DFT results

C40 NbSi2 (P6222) was studied in DFT-r2SCAN, where its mean on site force constant (Nb) equals 288 N/m and its mean on site force constant (Si) equals 155 N/m.

Ag2CdGeTe2Se2 (C2) was studied in r2SCAN+rVV10, where its mean on site force constant (Ag) equals 55 N/m, its mean on site force constant (Cd) equals 70 N/m, its mean on site force constant (Ge) equals 172 N/m, its mean on site force constant (Te) equals 111 N/m and its mean on site force constant (Se) equals 119 N/m.

Within r2SCAN+U, Ag2CuFeF7 (C2/c) is found to have a mean on site force constant (Ag) of 52 N/m, a mean on site force constant (Cu) of 224 N/m, a mean on site force constant (Fe) of 333 N/m and a mean on site force constant (F) of 105 N/m.

Cd4Be3Si3O12Se (P-43n) was studied in DFT-r2SCAN, where its mean on site force constant (Cd) equals 138 N/m, its mean on site force constant (Be) equals 252 N/m, its mean on site force constant (Si) equals 743 N/m, its mean on site force constant (O) equals 323 N/m and its mean on site force constant (Se) equals 130 N/m.

CaMg2VF8 (Cmmm) was studied in r2SCAN+U, where its mean on site force constant (Ca) equals 188 N/m, its mean on site force constant (Mg) equals 178 N/m, its mean on site force constant (V) equals 256 N/m and its mean on site force constant (F) equals 114 N/m.

potassium aluminum carbonate hydroxide (KAl(CO3)(OH)2) (Cmcm) was studied in DFT-r2SCAN, where its mean on site force constant (K) equals 40 N/m, its mean on site force constant (Al) equals 352 N/m, its mean on site force constant (H) equals 268 N/m, its mean on site force constant (C) equals 911 N/m and its mean on site force constant (O) equals 422 N/m.

CaNiP2O7 (P-1) was studied in r2SCAN+U, where its mean on site force constant (Ca) equals 131 N/m, its mean on site force constant (Ni) equals 167 N/m, its mean on site force constant (P) equals 1021 N/m and its mean on site force constant (O) equals 362 N/m.

Within r2SCAN+U, columbite-type nickel metavanadate is found to have a mean on site force constant (Ni) of 186 N/m, a mean on site force constant (V) of 508 N/m and a mean on site force constant (O) of 240 N/m.

Within r2SCAN+U+rVV10, Ra2MnCl6 (P2_1/c) is found to have a mean on site force constant (Ra) of 71 N/m, a mean on site force constant (Mn) of 91 N/m and a mean on site force constant (Cl) of 53 N/m.

Within r2SCAN+rVV10, LuBiCl6 (C2) is found to have a mean on site force constant (Lu) of 166 N/m, a mean on site force constant (Bi) of 143 N/m and a mean on site force constant (Cl) of 68 N/m.

Mg2In2SeS4 (P-3m1) was studied in r2SCAN+rVV10, where its mean on site force constant (Mg) equals 75 N/m, its mean on site force constant (In) equals 169 N/m, its mean on site force constant (Se) equals 86 N/m and its mean on site force constant (S) equals 128 N/m.

Within DFT-r2SCAN, SiPN3 (Cc) is found to have a mean on site force constant (Si) of 613 N/m, a mean on site force constant (P) of 778 N/m and a mean on site force constant (N) of 487 N/m.

Ca2Bi2O2S3 (C2/m) was studied in DFT-r2SCAN, where its mean on site force constant (Ca) equals 98 N/m, its mean on site force constant (Bi) equals 156 N/m, its mean on site force constant (O) equals 141 N/m and its mean on site force constant (S) equals 75 N/m.

Within DFT-r2SCAN, cubic perovskite barium ruthenate (Pm-3m) is found to have a mean on site force constant (Ba) of 116 N/m, a mean on site force constant (Ru) of 349 N/m and a mean on site force constant (O) of 133 N/m.

LaInPO (R-3m) was studied in DFT-r2SCAN, where its mean on site force constant (La) equals 168 N/m, its mean on site force constant (In) equals 117 N/m, its mean on site force constant (P) equals 131 N/m and its mean on site force constant (O) equals 113 N/m.

Na2BeSe2 (Ibam) was studied in DFT-r2SCAN, where its mean on site force constant (Na) equals 31 N/m, its mean on site force constant (Be) equals 100 N/m and its mean on site force constant (Se) equals 95 N/m.

C10H12S4 (P-1) was studied in r2SCAN+rVV10, where its mean on site force constant (C) equals 701 N/m, its mean on site force constant (H) equals 222 N/m and its mean on site force constant (S) equals 285 N/m.

CaZn13 (Fm-3c) was studied in DFT-r2SCAN, where its mean on site force constant (Ca) equals 35 N/m and its mean on site force constant (Zn) equals 90 N/m.

SrRhTeO6 (P312) was studied in DFT-r2SCAN, where its mean on site force constant (Sr) equals 96 N/m, its mean on site force constant (Rh) equals 587 N/m, its mean on site force constant (Te) equals 658 N/m and its mean on site force constant (O) equals 227 N/m.

Within r2SCAN+U, Na2CoGeO4 (Pmn2_1) is found to have a mean on site force constant (Na) of 74 N/m, a mean on site force constant (Co) of 188 N/m, a mean on site force constant (Ge) of 570 N/m and a mean on site force constant (O) of 228 N/m.

NiGeF6 (R-3) was studied in r2SCAN+U, where its mean on site force constant (Ni) equals 220 N/m, its mean on site force constant (Ge) equals 591 N/m and its mean on site force constant (F) equals 170 N/m.

Within DFT-r2SCAN, SnGe2O4 (P4_2/mbc) is found to have a mean on site force constant (Sn) of 432 N/m, a mean on site force constant (Ge) of 170 N/m and a mean on site force constant (O) of 182 N/m.

Ba6PdS5 (C2/m) was studied in r2SCAN+rVV10, where its mean on site force constant (Ba) equals 68 N/m, its mean on site force constant (Pd) equals 31 N/m and its mean on site force constant (S) equals 60 N/m.

Within r2SCAN+rVV10, CdGaSbSe (R3m) is found to have a mean on site force constant (Cd) of 82 N/m, a mean on site force constant (Ga) of 135 N/m, a mean on site force constant (Sb) of 152 N/m and a mean on site force constant (Se) of 119 N/m.

Within DFT-r2SCAN, silicon oxide phosphate (Si5O(PO4)6) (R-3) is found to have a mean on site force constant (Si) of 606 N/m, a mean on site force constant (P) of 1083 N/m and a mean on site force constant (O) of 432 N/m.

Within r2SCAN+U, MnGaMoO6 (P4_2nm) is found to have a mean on site force constant (Mn) of 421 N/m, a mean on site force constant (Ga) of 249 N/m, a mean on site force constant (Mo) of 464 N/m and a mean on site force constant (O) of 238 N/m.

Ca6S5 (C2/m) was studied in r2SCAN+rVV10, where its mean on site force constant (Ca) equals 85 N/m and its mean on site force constant (S) equals 94 N/m.

Ag6CrF12 (R-3) was studied in DFT-r2SCAN, where its mean on site force constant (Ag) equals 109 N/m, its mean on site force constant (Cr) equals 465 N/m and its mean on site force constant (F) equals 79 N/m.

Within DFT-r2SCAN, Cu3Au-type TiPt3 is found to have a mean on site force constant (Ti) of 111 N/m and a mean on site force constant (Pt) of 181 N/m.

γ-magnesium orthogermanate was studied in DFT-r2SCAN, where its mean on site force constant (Mg) equals 202 N/m, its mean on site force constant (Ge) equals 535 N/m and its mean on site force constant (O) equals 255 N/m.

Within DFT-r2SCAN, Ca2InOsO6 (P2_1/c) is found to have a mean on site force constant (Ca) of 123 N/m, a mean on site force constant (In) of 272 N/m, a mean on site force constant (Os) of 622 N/m and a mean on site force constant (O) of 193 N/m.

Within r2SCAN+U, UB4O8 (C2/c) is found to have a mean on site force constant (U) of 275 N/m, a mean on site force constant (B) of 510 N/m and a mean on site force constant (O) of 396 N/m.